With r2SCAN on r2SCAN+rVV10 geometries, we obtain for one Ne atom in GeS$_{2}$ with an amorphous structure (min.-energy site, 1 cell, d(center–nearest atom) = 3.13 Å in pristine glass, min. contact d(Ne···S) = 3.15 Å) (remark: not checked against measurements; a learned potential made the glass) a solution energy (from the free gas, negative if bound) of -0.01 eV.